Within transition-state theory with Eckart tunneling on ωB97M-V//ωB97X-D3(BJ), the gas-phase formation of Ta(SiHCl$_{2}$)Br$_{4}$ and HBr from TaBr$_{5}$ and SiH$_{2}$Cl$_{2}$ by silylation (remark: not checked against measurements) is found to have a log₁₀ reaction probability per collision (100 °C, high-pressure limit) of -24.9, a log₁₀ reaction probability per collision (200 °C, high-pressure limit) of -20.7, a log₁₀ reaction probability per collision (300 °C, high-pressure limit) of -18.0 and a log₁₀ reaction probability per collision (400 °C, high-pressure limit) of -16.1. SiO2 (P3121) (α-quartz structure, in biaxial tension in (0001), equal strains in the plane, free along its normal) was studied in r²SCAN (remark: past the first instability in r2SCAN), where its change in volume when biaxially strained by 34% equals 10.1 %, its change in volume when biaxially strained by 36% equals 12.1 %, its change in volume when biaxially strained by 38% equals 13.5 % and its change in volume when biaxially strained by 39% equals 14.5 %. PH$_{3}$(ads) on CoSi(100) with Co/Si termination was studied in optB88-vdW//rev-vdW-DF2 (remark: the same calculation in rev-vdW-DF2 missed its lab check on binding energies), where its adsorption free energy in the harmonic approximation at 200 °C and 10 Pa equals -0.42 eV, its adsorption free energy in the harmonic approximation at 300 °C and 10 Pa equals -0.19 eV and its adsorption free energy in the harmonic approximation at 400 °C and 10 Pa equals 0.04 eV. the pre-reaction adduct MoO$_{2}$Cl$_{2}$·C$_{6}$H$_{5}$OH that goes on to form MoO(OC$_{6}$H$_{5}$)(OH)Cl$_{2}$ in the gas phase (singlet; second reactant: a molecular model of a phenolic hydroxyl; surface modeled: an oxidised carbon mask, or a resist) was studied in PW6B95-D3(BJ)//ωB97X-D3(BJ) (remark: not checked against measurements), where its enthalpy at 298 K with respect to the infinitely separated reactants equals -29.2 kJ mol⁻¹. Within HSE, a near-interface C dangling bond (three C–Si back bonds) in model 3 of polar-face 4H-SiC/SiO$_{2}$ after H addition (interface 2 (SiO$_{2}$ on the carbon face, (000$\bar{1}$), of 4H-SiC), 0.9 Å into the 4H-SiC) (remark: one site in one model; a lower structure may be missing; this method missed its lab check) is found to have a hydrogen binding energy (positive when bound, relative to the free atom) for a charge-conserving reaction at q = 0 of 4.38 eV, a binding energy of H relative to the gas-phase atom (Fermi energy at the valence-band maximum of 4H-SiC, positive if favourable) of 4.38 eV, a hydrogen binding energy referenced to the isolated atom (Fermi energy at the center of the 4H-SiC bandgap, positive if favorable) of 4.38 eV and a binding energy relative to an isolated H atom with the Fermi level at the conduction band minimum of 4H-SiC (positive = bound) of 3.21 eV. Within optB88-vdW//r²SCAN+rVV10, the reaction Hf(MeCp)2Me(OMe) → C14H19HfO* + H* (by C-H scission; Hf(MeCp)2Me(OMe) = methoxo(methyl)bis(methylcyclopentadienyl)hafnium) at a full inhibitor layer of (dimethylamino)trimethylsilane (bound by SiMe3(NMe2) → SiC5H14N* + ½ H2; 1.9 per nm²) on clean (0001) facet of Ru (1.57 nm² supercell) (remark: not checked against measurements; the inhibitors move aside, over an unknown barrier) is found to have a reaction energy to the adsorbed products, relative to the separated reactants of -0.10 eV. Within rev-vdW-DF2, SiBrCl$_{2}$* → SiBrCl* + Cl* on the Si-terminated NbSi$_{2}$(10$\bar{1}$2) surface (remark: this method missed its lab check) is found to have a reaction barrier measured from the adsorbed reactant of 0.20 eV. An In atom (bonded to 5 O; to 4 O without the defect; 2.75 Å from the defect) at interstitial H (charge -1; as a hydroxyl; nearest metals Zn at 2.7 Å, In at 2.8 Å, Ga at 2.8 Å, In at 3.0 Å and Zn at 3.1 Å) in InGaZnO$_{4}$ in a low-density amorphous state at 5.24 g/cm³ was studied in HSE06 on r²SCAN geometries (remark: such values missed their lab check, which had only other elements; a learned potential made the glass; metals trap two of the electrons, and in HSE06 such forms are almost never as stable as charge +1; includes a lasting rearrangement of the glass), where its C_Q(¹¹⁵In) equals -149 MHz. Within LC-ωPBE-D3(BJ)/SMD//B3LYP-D4, HF$_{2}$⁻ attack on Si(OH)$_{3}$-Cl in water leading to Si–Cl cleavage (1 M etchant, 3 more waters treated explicitly, associative channel) (remark: this method missed its lab check) is found to have a free energy of the pre-reaction complex with respect to the isolated reactants at 25 °C of 9.5 kJ mol⁻¹, a Gibbs energy of activation for TS1 measured from the separated reactants (Si-F formation and H transfer, 25 °C) of 38.2 kJ mol⁻¹, a Gibbs energy of the addition intermediate at 25 °C measured from the isolated reactants of 6.8 kJ mol⁻¹, a ΔG$_{TS2}$ relative to the free reactants (Si-Cl breaking, T = 25 °C) of 12.6 kJ mol⁻¹ and a Gibbs free energy of the product complex relative to the separated reactants at 25 °C of -50.4 kJ mol⁻¹. Within r²SCAN, a regular Si-O bond near the interface of amorphous HfO2 on amorphous SiO2 (1.3 Å into the amorphous SiO2 from interface 1, total charge 0, reaction: Si-O + H2 → Si-H + H-O) (remark: one path at one site in one model; not checked against measurements) is found to have a formation energy of the initial state from the neutral site and gas-phase H$_{2}$ of 0.00 eV and an energy of the transition state with respect to the neutral site plus free H$_{2}$ of 3.96 eV. Reacted HBr (split into Br (with no bond to the surface) and H (on N)) on AlN(0001) with NH$_{3}$ adsorbed on a quarter of the first-layer Al atoms and NH$_{2}$ on all the others (coverage = 1.00/nm2) was studied in r²SCAN on r²SCAN+rVV10 geometries (remark: the slab has an unscreened polarization field; other products may be lower), where its E$_{vac}$(with adsorbate) − E$_{vac}$(without adsorbate) equals 1.88 eV. Within ωB97M-V/SMD//B3LYP-D4, the second transition state in the aqueous cleavage of the B-O bond of B(OH)2-OSi(OH)3 (a cluster model of borosilicate glass) by H3PO4 (2 further explicit waters, etchant at 1 mol/L, associative path; at this point: H transfer) is found to have a WBI of the B–O bond to the leaving group of 0.63, a partial charge on the central B from IAO population analysis of 0.89 e and a leaving O atom charge (IAO) of -0.80 e. One NO molecule in phosphosilicate glass with one P to eight Si (modelled as Si32P4O74) was studied in rev-vdW-DF2 on r²SCAN+rVV10 geometries (remark: not checked against measurements; the glass is a bond-switching model; the search can miss sites where the gas takes an electron or reacts), where its energy barrier for permeation from the gas phase to the highest saddle point on the most favourable path through the glass, median across 5 simulation cells equals 0.74 eV and its activation energy for diffusion, from the most stable site to the top of the easiest path through the glass (median of 5 cells) equals 1.05 eV. Within r²SCAN + spin-orbit coupling + Boltzmann transport with a constant mean free path, CuAgO$_{2}$ (C2/m, No. 12) (crystal structure from r²SCAN, cell edges b, c, a in order of increasing length) (remark: not checked against measurements; its Fermi surface is small, so slight doping could change this greatly; it has a gap, or nearly one, in some functional, so may be no metal; the lattice has imaginary phonons at 295 K in one or more functionals) is found to have a three-axis average of the transverse orbital MR at a field-mean free path product of 100 T nm of 2.1 %, a three-axis average of the transverse orbital MR at a field-mean free path product of 1000 T nm of 100 %, an ordinary (orbital) longitudinal magnetoresistance averaged over three axes at a field–mean-free-path product of 100 T nm of 0.60 % and an ordinary (orbital) longitudinal magnetoresistance averaged over three axes at a field–mean-free-path product of 1000 T nm of 17 %. Within ωB97M-V/SMD//B3LYP-D4, the reaction in water of the OH⁻ anion with the silicon nitride model compound Si(NH$_{2}$)$_{2}$(OH)-NHSiH$_{3}$ to break the Si–N bond (1 further explicit water, etchant at 1 mol/L, associative path) (remark: this method missed its lab check; the change with temperature is unreliable; with so few waters the separated reactants lie too high, so the etchant seems too reactive; ωB97M-V's Si-N barriers are far below those from measured etch rates) is found to have a Δ‡G at 80 °C (greatest increase from the reactants or any preceding local minimum) of 52.0 kJ mol⁻¹ and a log10(k$_{Eyring}$/s⁻¹) per bond at 80 °C with 1 mol/L etchant of 5.2. Within PBEsol on r²SCAN geometries, slip by 1/2[1-10] on (110) in GaP (F-43m) (remark: not checked against measurements) is found to have an unstable SFE with out-of-plane relaxation only of 1722 mJ/m².